First-principles data

[DFT (PBEsol)] tetragonal (P42/nmc) Hf0.5Zr0.5O2 with Be on 6.25% of the cation sites and compensating vacancies on 3.12% of the O sites, stress-free, one quasi-random Hf15Zr15Be2O62 cell (remark: not checked against measurements): shortest lattice parameter of the pseudocubic cell = 5.045 Å, intermediate pseudocubic lattice parameter = 5.055 Å, pseudocubic long-axis length = 5.141 Å
[HSE06+D3(BJ)] vacant O site near the amorphous HfO2/monolayer WSe2 interface, 3.5 Å into the amorphous HfO2 from interface 2, at a site bonded to 4 Hf (remark: one site in one model; this method missed its lab check): isotropic HFCC (177Hf) of the atom with the largest spin population, charge state +1 = 217.3 MHz
[r2SCAN meta-GGA] charge-compensated Y/Ti co-doped polar orthorhombic HfO2 (Pca2_1) with Y on 6.25% and Ti on 3.12% of cation sites and vacancies on 1.56% of O sites, stress-free, one quasi-random Hf29Y2TiO63 cell (remark: not checked against measurements): VRH bulk modulus = 211 GPa, shear modulus (Voigt–Reuss–Hill average) = 106 GPa
[r2SCAN-D4//ωB97X-D3(BJ)] dissociative attachment reaction e⁻ + W(CO)(PH3)(g) → W(PH3)⁻(g, rearranged) + CO(g) (remark: not checked against measurements): thermodynamic threshold (T = 0 K) = 0.13 eV
[r2SCAN + defect scattering theory] Au (gold) (Fm-3m), F substitutional: dilute-limit defect resistivity per at.% = 4.41 μΩ cm per at.%
[HSE06 ΔSCF on r2SCAN geometries] amorphous In-Ga-Zn oxide (In:Ga:Zn = 1:3:6), O atom (neighbours Zn at 1.91 Å (which has 4 O), Zn at 1.96 Å (4 O), Zn at 1.97 Å (4 O), Zn at 2.09 Å (5 O)), defect-free, quenched sample 4 (remark: not checked against measurements; a learned potential made the glass): ΔE_B(O 1s) with respect to the pristine-film O average = -0.15 eV
[r2SCAN meta-GGA] tin-doped silicon (Fd-3m) with a substitutional dopant concentration of 2.3×10²⁰ cm⁻³ (0.463 at.%), periodic array of neutral dopants, at the undoped r2SCAN lattice (remark: not checked against measurements): calculated shift in band-gap energy when only the dopants' lattice strain is included = 0.005 eV
[PBEsol + harmonic transition-state theory on rescaled r2SCAN geometries and vibrations] Cu (copper) (Fm-3m), Ar hopping between interstitial positions, at rest Ar takes a site of Cu and pushes that atom out, under 1 bar of Ar, as if the solution stayed dilute and no compound formed (remark: not checked against measurements; the small cell strains the interstitial, raising its energy; the small cell strains the saddle, raising its energy; reaching this path from the most stable site may cost more): base-10 logarithm of the permeability in atoms per meter per second at 100 °C = -112.4, base-10 logarithm of the permeability in atoms per meter per second at 400 °C = -55.3, base-10 logarithm of the permeability in atoms per meter per second at 800 °C = -28.7
[r2SCAN+rVV10] hydroxylated monoclinic ZrO2(-111) surface (4.5 bridging OH/nm²), surface Zr atom (bonded to 6 O, and to S of the adsorbate; 1.6 Å below the adsorbate-free surface's top heavy atom) beside intact adsorbed EtSH, coverage 0.75 per nm² (remark: at best metastable, as a reacted form is lower): shortest Zr–O bond length = 2.03 Å, longest Zr-O bond distance = 2.33 Å, zirconium–sulfur bond distance to the adsorbate = 2.90 Å
[r2SCAN + Boltzmann transport with a constant mean free path] high-temperature LaIr2Si2, r2SCAN structure (remark: not checked against measurements): orbital contribution to the transverse MR ratio (3-axis avg., B·λ = 100 T·nm) = 0.59 %, orbital contribution to the transverse MR ratio (3-axis avg., B·λ = 1000 T·nm) = 22 %, longitudinal orbital magnetoresistance Δρ/ρ at Bℓ = 100 T nm, averaged over three axes = 0.18 %, longitudinal orbital magnetoresistance Δρ/ρ at Bℓ = 1000 T nm, averaged over three axes = 3.8 %
[HISS + one-dimensional multiphonon theory with HSE06 coupling] monoclinic hafnia (P2_1/c), vacant O site next to Sn substituting for Hf, on the O site with 3 Hf neighbours at a mean 2.08 Å, net spin 0 μB at charge +2 and 1 μB at charge +1, in a metastable form at charge +2 (remark: one charge is never the lowest (negative U); from an extrapolated curve; other routes probably dominate; depends on where the coupling is taken; such values missed their lab check badly, and real capture can be far faster): electron-capture cross section of the +2 charge state at 300 K, direct multiphonon process = 3.9e-18 cm²
[r2SCAN meta-GGA] rocksalt titanium mononitride, Hf substituting for Ti (remark: not checked against measurements): V_rel = 5.1 Å3, slope of the defect formation energy versus biaxial strain in the (001) plane (tensile positive) = -146 meV/%, slope of defect formation energy vs. axial tensile strain, uniaxial stress in the [100] direction = -60 meV/%
[r2SCAN + SOC + Boltzmann transport with a constant mean free path] LaPd2Al3 (P6/mmm), r2SCAN structure (remark: the same calculation in r2SCAN missed its lab check): effective carrier density derived from the magnitude of the averaged Hall coefficient at 295 K = 9.63 ×10²² cm⁻³, Hall mobility per nm of mean free path at 295 K = 0.539 cm² V⁻¹ s⁻¹
[HSE06 hybrid DFT] interstitial H defect in the near-interface region of a HfO2/SiO2/Si0.5Ge0.5(001) stack with the Si0.5Ge0.5 strained to match Si, 6.7 Å into the Si0.5Ge0.5 from interface 1, the upper (001) face of Si0.5Ge0.5 against SiO2, bonded to 1 Ge + 1 Si at charge +1, bonded to 1 Si at charge -1, Fermi level at the VBM of Si0.5Ge0.5, against H2 molecules (remark: one site in one model; not checked against measurements): defect formation energy in charge state 0 = 1.78 eV, defect formation energy in charge state -1 = 1.76 eV
[HSE06 on r2SCAN geometries] amorphous InGaZnO4, Zn atom (bonded to 5 O; 3.68 Å from the defect) at interstitial H (charge -1; as H on metal; nearest metals In at 1.9 Å, In at 2.2 Å, Ga at 2.6 Å, Ga at 2.6 Å and Zn at 2.8 Å) (remark: such values missed their lab check; a learned potential made the glass; usually not the lowest form at this charge): zinc-67 quadrupolar coupling C_Q = 43.1 MHz
[DFT (PBEsol)] otherwise adsorbate-free Si(001)(2×1), band of the Ge-H stretch of GeH bonded to Ge and two Si (one mode per cell) at the reacting site before the step Cl* + H* → HCl(g) (at the two atoms of one dimer (Ge-Cl and Ge-H)), 2.4 nm² cell: harmonic frequency ω = 2029 cm⁻¹